Simulation summary

| compound | space group | system | theory | remark | result |
|---|---|---|---|---|---|
| tetragonal P42/nmc HfO₂ with Nd substituting 6.25% of the cation sites and charge-compensating vacancies on 1.56% of the O sites | - | clamped to the polar phase's (111) plane at 0% biaxial strain, in its own lowest orientation, one quasi-random Hf30Nd2O63 cell | DFT (LDA) | the same calculation in r2SCAN+rVV10 missed its lab check; the tetragonal cell is distorted, and is tetragonal only on average | mean static dielectric constant at fixed strain 31.7; static κ normal to the film at fixed strain, fourfold axis about 55° off the film normal 29.3; lowest principal static κ at fixed strain 23.4; intermediate principal value of the clamped static dielectric tensor 33.5; largest principal low-frequency dielectric constant, clamped (fixed strain) 38.2 |
| InGaZnO₄ in the amorphous phase | - | O atom (of a hydroxyl; neighbours Zn at 2.00 Å (which has 4 O), Zn at 2.03 Å (4 O), Zn at 2.04 Å (4 O); H at 0.978 Å; 0.98 Å from the defect) at interstitial H (charge +1; as a hydroxyl; nearest metals Zn at 2.3 Å, Zn at 2.6 Å, Zn at 2.6 Å, Zn at 2.7 Å and Ga at 2.8 Å) | r2SCAN with a full core hole | such values missed their lab check; a learned potential made the glass | chemical shift of the O K absorption edge onset vs. the same atom with the defect absent 1.95 eV; centre-of-gravity shift of the O K-edge absorption spectrum with respect to the same atom in the defect-free cell 0.90 eV |
| α-quartz SiO2 | P3221 | interstitial Au, charge +2, spin 1/2, about C2 symmetry, nucleus: Si with 4 O at 1.57 to 1.70 Å, 2.88 Å from the atom with the most spin, mean of 2 alike | DFT-HSE06 | - | net unpaired spin inside the atomic Voronoi polyhedron -0.002 electrons; atomic s spin population ρ_s (PAW sphere) -0.001 electrons; p contribution to the site's PAW-sphere spin magnetisation -0.001 electrons; d-orbital spin population in the atom's PAW sphere -0.001 electrons |
| SiF₂ adsorbed on Si-terminated IrSi(011) (axes b < a < c) | - | - | r2SCAN+rVV10//rev-vdW-DF2 | the same calculation in rev-vdW-DF2 missed its lab check on binding energies | adsorption free energy in the harmonic approximation at 200 °C and 10 Pa -2.11 eV; adsorption free energy in the harmonic approximation at 300 °C and 10 Pa -1.85 eV; adsorption free energy in the harmonic approximation at 400 °C and 10 Pa -1.59 eV |
| the reaction CHCCHCHCC* → CCCHCHCC* + H* on Mo(111) | - | - | RPBE//rev-vdW-DF2 | not checked against measurements | energy of reaction with all species adsorbed separately -0.25 eV |
| aqueous [VF(OH)(H2O)4]⁺ | - | octahedral, triplet | ωB97M-V/SMD//B3LYP-D4 with no outer waters | - | V partial atomic charge (IAO) 1.48 e; IAO charge on the F ligand -0.63 e; average intrinsic atomic orbital (IAO) charge per coordinated water molecule 0.16 e; hydroxo ligand charge q(OH) from IAO population analysis -0.48 e; max q_IAO(H) 0.441 e; N_α − N_β on V 1.98 |
| bare Cu(111) | - | full inhibitor layer of iodoethane (bound by EtI → C2H5* + I*), 1.48 nm² cell, 2.7 molecules per nm² | RPBE//r2SCAN+rVV10 | r2SCAN+rVV10 missed its lab check on layers' densities and losses | mean energy of reaction per molecule -0.08 eV; re-adsorption reaction energy of the least strongly bound molecule 0.01 eV |
| gas-phase EI fragmentation pathway SiH₂(OSiH₃) + e⁻ → SiH(OSiH₃) + H⁺ + 2e⁻ | - | - | B2GP-PLYP-D3(BJ)//ωB97X-D3(BJ) | not checked against measurements | reaction threshold energy from thermochemistry at 0 K 16.02 eV |
| yttrium monosilicide | Cmcm | yttrium self-interstitial (Yᵢ) | RPBE | the same calculation in r2SCAN missed its lab check on diffusion in compounds | E_m (∥ a) 0.62 eV; sum of defect formation energy and migration barrier along a, stoichiometric crystal at 300 °C 7.04 eV; migration energy along the b axis 1.25 eV; activation energy for diffusion along b (formation + migration), stoichiometric crystal at 300 °C 7.68 eV; E_m along c 1.11 eV; activation energy for diffusion along c (formation + migration), stoichiometric crystal at 300 °C 7.53 eV |
| reaction Ni(acac)* → Ni(CH3C(O)CHC(CH2)O)* + H* on Si-terminated NiSi2(111) | - | acac: acetylacetonate | rev-vdW-DF2 | this method puts whole depositions too far uphill | energy of reaction with all species adsorbed separately -0.06 eV |
| fcc Cu(111) / melt-quenched W₂B (≈ 10 Å) / fcc Cu(111) trilayer | - | the lowest in energy of 3 small samples, listed from the bottom up, close-packed rows parallel, the two leads aligned | RPBE | the same calculation in r2SCAN missed its lab check; a learned potential made the glass; the film has reacted with the leads | W_sep,rigid at the weakest cut 2.19 J/m^2; relaxed separation work at the cut weakest under rigid separation 2.15 J/m^2; rigid-cut work of separation, lower Cu/W₂B 3.14 J/m^2; unrelaxed separation work between the W₂B and the overlying Cu 2.93 J/m^2 |
| clean AlN (101̄0) | - | reaction Ge (adatom) + Al (top layer) → Ge (top layer) + Al (adatom) (an adatom's exchange into the top layer), 1.23 nm² cell | r2SCAN+rVV10 | - | lower bound on the magnitude of the imaginary frequency at the transition state 92 cm^-1 |